Calculated properties

GGA-PBEsol gives AlGa3In2N12Sc4Y2 [C2, #5] (remark: doubtful: it includes the strain energy of another functional's geometry) an enthalpy of mixing ΔH_mix from the C2 end members YInSc2Al2N6 and YInSc2Ga2N6 of -1.829 meV per atom.